compound, symmetry, system, method, work function Φ [eV]
PdAg2, C2/m, "(100) surface, 9.2 Å film", PBE, 4.59
ordered W₀.₅Mo₀.₅N(112̄0) slab, P3m1, 8.7 Å film, PBE, 4.12
Bi₂Ca(0 0 1) slab, Cmcm, 4.5 Å film, revPBE+D3(BJ), 3.54
Ge₄H, -, "two-dimensional crystal, with Br for the outermost H", PBE, 5.44
HfN₃Ti₂(0 1 0) slab, C2/c, 9.2 Å film, PBE, 2.90
TiSi2, -, "(010) film, about 10 Å thick", PBE, 4.61
NaNbS2, P63/mmc, "(10-10) surface, 11.8 Å film", PBE, 4.10
AgIn, -, "(100)-oriented film, about 7 Å thick (on the ordered crystal's own axes), with Sn for the outermost In", PW91, 4.24